Computed values

When a ferroelectric Pca2_1 Hf$_{0.5}$Zr$_{0.5}$O$_{2}$(111) film sandwiched between Ru(0001) electrodes under short-circuit conditions (6 cation planes, ordered alloy, hcp Ru strained to fit the film, single-domain abrupt model, P vs cubic fluorite, top-interface electrode layer of Pt instead of Ru, P↑ toward the top) is calculated with RPBE on r²SCAN+rVV10 geometries (remark: not checked against measurements), the shift of the top interface's electron barrier from the unmodified interface's is 0.07 eV.
When a short-circuited Pt(111)/wurtzite Al$_{0.67}$Sc$_{0.33}$N(0001)/Pt(111) capacitor (t = 8 cation planes, chain-ordered alloy with zigzag chains of the less abundant cation, fcc Pt lattice-matched to the film by strain, abrupt single-domain model, 1 ML Ta replacing the outermost electrode plane at the top interface, P toward the top interface) is calculated with TASK on r²SCAN+rVV10 geometries (remark: not checked against measurements; an electrode reconstructed), the shift of the top interface's electron barrier from the unmodified interface's is -0.53 eV.
We ran PBEsol on r²SCAN+rVV10 geometries on a ferroelectric Pca2_1 Hf$_{0.5}$Zr$_{0.5}$O$_{2}$(001) film sandwiched between Mo(110) electrodes under short-circuit conditions (8 cation planes thick, ordered alloy, bcc Mo strained to fit the film, abrupt single-domain model, polarization relative to cubic fluorite, Ta replacing the metal in the top electrode's first plane, P pointing away from the top interface) (remark: not checked against measurements) and found that its shift of the top interface's electron barrier from the unmodified interface's is -0.23 eV.
When a ferroelectric Pca2_1 Hf$_{0.5}$Zr$_{0.5}$O$_{2}$(001) film sandwiched between W(110) electrodes under short-circuit conditions (8 cation planes thick, ordered alloy, bcc W strained to fit the film, abrupt single-domain model, polarization relative to cubic fluorite, Ti replacing the metal in the top electrode's first plane, P pointing away from the top interface) is calculated with PBEsol on r²SCAN+rVV10 geometries (remark: not checked against measurements), the shift of the top interface's electron barrier from the unmodified interface's is -0.35 eV.
We ran LDA on r²SCAN+rVV10 geometries on a shorted capacitor of polar (Pca21) Hf0.5Zr0.5O2 (001) between Ti-ended TiN(111) electrodes (8 cation planes thick, ordered alloy, rock-salt TiN strained to fit the film, abrupt single-domain model, polarization counted from cubic fluorite, with W in place of the metal of the electrode's first plane at its top interface, polarized away from the top interface) (remark: not checked against measurements; the film became distorted at an interface; the reference film became distorted at an interface) and found that its shift of the top interface's electron barrier from the unmodified interface's is 0.30 eV.